Computed values

Compound & Symmetry & Method & Result \\
\hline
Sr$_{5}$Ru$_{2}$O$_{9}$ & No. 139 & r2SCAN & bulk modulus 137 GPa \\
MgPdO3 & C2/m & HSE06 & calculated band gap 2.96 eV \\